Simulation summary

Q: What does MACE-MPA-0 (machine-learned potential) give for tetragonal ordered Ta0.125Nb0.875 [P4/mmm] (keeping the TaW7 lattice)?
A: The lowest Γ-point phonon frequency excluding acoustic modes (imaginary reported as negative) is 126.7 cm⁻¹.

Task: estimate the PET-OMAD-S (machine-learned potential) result for tetragonal WNb2Al [P4/mmm].
Answer: G_VRH 71.12 GPa, modulus of elasticity (Hill average) 187.7 GPa, elastic tensor component C11 256.4 GPa, elastic tensor component C12 151.2 GPa, elastic tensor component C13 126.6 GPa and elastic tensor component C33 240.7 GPa